Simulation summary

Ag1 Te2 Y1 in P-421m by HSE06 -> calculated smallest valence-to-conduction band separation at the same k-point 1.48 eV, calculated energy gap including spin-orbit interaction 1.39 eV
As1 Ba1 In1 in Pnma by r2SCAN -> mean atomic volume 32.3 Å3/atom
C6 Ti1 V5 in C2/m by r2SCAN -> magnetic moment 0.00 μ_B/atom
Cu13 Si2 (031) in P-1 by r2SCAN -> non-dissociative CO2 adsorption energy with the r2SCAN functional -0.09 eV